First-principles data

1. Co substituting for Si at the (101) twin boundary in MnP-type NiSi, 0.99 solute atoms per nm²: PBEsol + Landauer transport (remark: the same calculation in r2SCAN missed its lab check on pure metals' clean boundaries; a lower structure may exist; what a magnetic solute adds depends strongly on the functional; may not be converged) specific resistance of the spin-up channel 4.44 fΩ m², spin-down specific resistance 4.68 fΩ m²